DFT results

| Compound | Symmetry | System | Theory | Remark | Result |
|---|---|---|---|---|---|
| Pb2InAsO6 | P4/mmm | on the lattice of Pb2InNbO6 | DFT (PBE) | - | electronic density of states near the Fermi level (within about 0.2 eV) 0.049 states/eV per atom |
| CsCl-type TiCo | - | -1.5% uniaxial strain along [111] | AM05 | doubtful | electronic density of states near the Fermi level (within about 0.2 eV) 1.346 states/eV per atom; Fermi-surface average of v_F 3.274 10⁵ m/s; strain energy 1.579 meV/atom; uniaxial stress (+ tensile, − compressive) -2.730 GPa |
| MoW2N3 | I4/mmm | - | DFT (PBEsol) | - | electronic density of states near the Fermi level (within about 0.2 eV) 0.304 states/eV per atom |
| SnP3 | R-3m | at 8 GPa | r2SCAN meta-GGA | - | electronic density of states near the Fermi level (within about 0.2 eV) 0.199 states/eV per atom |